DFT results

Compound	Symmetry	Functional	Volume [Å3/atom]
tetragonal HfInGa2	I4/mmm, No. 139	r²SCAN	18.7
monoclinic In2Sn2S5	P21/m, No. 11	r2SCAN+rVV10	23.8
monoclinic CaMg3Hg2Bi4	P2/m, No. 10	r2SCAN+rVV10	28.9
orthorhombic IrSiP	Pmn21, No. 31	r²SCAN	15.2
LaPdBi2	P4/nmm	r2SCAN+rVV10	27.1
orthorhombic Mn4AlSi3	Cmcm, No. 63	r²SCAN	12.6
monoclinic KCuTe3	P21/m, No. 11	r2SCAN+rVV10	33.4
hexagonal Li4FeRh5O11	P63/mmc, No. 194	r2SCAN+U	9.8
orthorhombic RbTlFeCrVO5(PO4)	Pnma, No. 62	r2SCAN+U	14.7
Li2BeC3	Pmma	r²SCAN	7.8
monoclinic YRuVO6	P21/c, No. 14	r²SCAN	11.2
orthorhombic Mn2FeO3	Ibam, No. 72	r²SCAN	12.9
monoclinic BaCo2NbN3	P21/m, No. 11	HSE06	14.1
rhombohedral Hf3MoN6	R3, No. 146	r²SCAN	12.2
monoclinic Sr2La2O5	P21/m, No. 11	r²SCAN	17.1
YVSi	P4/nmm	r²SCAN	19.0